{"formula": "gallium(III) nitride", "case": "indium-cadmium pair (In(Ga)–Cd(Ga)), charge +1, spin 1, about C1 symmetry, nucleus: Ga with 4 N at 1.93 to 1.96 Å, 1.96 Å from the atom with the most spin", "xc": "DFT-HSE06", "remark": "the isotropic part lacks core polarization", "isotropic hyperfine parameter a(⁶⁹Ga) [MHz]": -45.8, "axial hyperfine coupling constant b of ⁶⁹Ga (with A∥ = a + 2b) [MHz]": 1.33}
{"formula": "a single Nb adatom at an A step (with a square microfacet) of Re(0001)", "xc": "transition-state theory on RPBE with r²SCAN+rVV10's prefactor", "remark": "the same calculation in r2SCAN+rVV10 missed its lab check on barriers", "hop frequency per pathway along the bottom of the step at 25 °C [s⁻¹]": 21000, "hop frequency per pathway along the bottom of the step at 100 °C [s⁻¹]": 960000, "hop frequency per pathway along the bottom of the step at 250 °C [s⁻¹]": 7.4e+07, "hop frequency per pathway along the bottom of the step at 400 °C [s⁻¹]": 8.3e+08}
{"formula": "gaseous Ru(PF3)2", "case": "name: bis(trifluorophosphine)ruthenium", "xc": "binary-encounter-Bethe (BEB) theory on G0W0 levels//ωB97X-D3(BJ)", "remark": "not checked against measurements; a ground state's spin is unsure", "electron-impact ionisation rate coefficient for Maxwellian electrons at kT = 2 eV [m³/s]": 6.5e-16, "electron-impact ionisation rate coefficient for Maxwellian electrons at kT = 3 eV [m³/s]": 4.1e-15, "electron-impact ionisation rate coefficient for Maxwellian electrons at kT = 5 eV [m³/s]": 2.3e-14, "electron-impact ionisation rate coefficient for Maxwellian electrons at kT = 10 eV [m³/s]": 1.1e-13}
{"formula": "N3≡Ga• + OH near the polar-face Si3N4/Al0.25Ga0.75N interface", "case": "site in Al0.25Ga0.75N, distance to interface 1 = 0.6 Å, Al0.25Ga0.75N(0001) metal face next to Si3N4", "xc": "DFT-HSE06", "remark": "one site in one model; the passivant also bonds to other atoms; its depth differs with its charge", "net spin moment, q = 0 [Bohr magnetons]": 0.00}
{"formula": "amorphous In-Ga mixed oxide with a molar In-to-Ga ratio of 3:1", "case": "In atom (bonded to 5 O; 3.64 Å from the defect) at an O vacancy holding two H (charge +2; as one H on metal and a hydroxyl; the missing O was bonded to 2 In and 2 Ga; nearest metals Ga at 1.8 Å, In at 2.4 Å, Ga at 2.4 Å, In at 2.4 Å and Ga at 3.4 Å)", "xc": "DFT-r2SCAN", "remark": "not checked against measurements; a learned potential made the glass; without the cell's charged background, about 0.2 eV higher per unit of positive charge; with the core hole its sign may differ", "initial-state In 1s core-level binding energy shift relative to the In average in the defect-free film [eV]": -0.10, "initial-state ΔBE(In 1s) vs. the same atom without the defect [eV]": 0.16}
{"formula": "hafnium orthosilicate", "sg": "I41/amd", "case": "fluorine-aluminum pair (F(O)–Al(Si)), most favourable atomic arrangement for each defect charge", "xc": "DD-r²SCAN", "remark": "the supercell may bias an open shell's anisotropy; not checked against measurements", "lowest principal value of the defect elastic dipole, q = +1, Fermi energy at the valence-band maximum (expansion positive) [eV]": 4.7, "median eigenvalue of P_ij for q = +1 and E_F = E_v (positive = lattice expansion) [eV]": 7.0, "highest principal component of the elastic dipole tensor, P_max (charge state +1, Fermi level at the valence band maximum, positive for expansion of the host) [eV]": 13.5}
{"formula": "gaseous Y(iPr-fmd)3", "case": "name: tris(N,N'-diisopropylformamidinato)yttrium", "xc": "binary-encounter-Bethe (BEB) theory on Hartree-Fock orbitals with an ωB97M-V threshold", "remark": "not checked against measurements", "peak value of the total electron ionisation cross-section Q_ion [Å²]": 69.4, "electron impact energy at maximum σ_ion [eV]": 76}
{"formula": "OH-covered wurtzite ZnO(0001) with 5.6 bridging OH groups per nm²", "case": "reaction O-ZnEt* + H2O2 → O-Zn(OEt)* + H2O (oxidant's insertion; following O-H* + ZnEt2 → O-ZnEt* + C2H6; the grafted Zn is bonded to one O and one OH of the surface), 1.08 nm² simulation cell", "xc": "r²SCAN+rVV10", "remark": "not checked against measurements; other bonds change too; the polar slab has an unscreened field", "ΔE_rxn from the separated reactants to the separated products [eV]": -3.79, "energy of the adsorbed products relative to the separated reactants, before desorption [eV]": -5.09, "energy required to desorb the gaseous product [eV]": 1.30}